Simulation summary

HSE06 hybrid DFT gives tetragonal Cs2AuI (P4/mmm, tetragonal) (remark: without LO-TO splitting) a highest phonon wavenumber at q = 0 (without LO–TO splitting) of 67 cm^-1.
DFT-LDA predicts that monoclinic Ca2SnTe3 (C2/m, monoclinic) has a mean atomic volume of 30.6 Å³ per atom.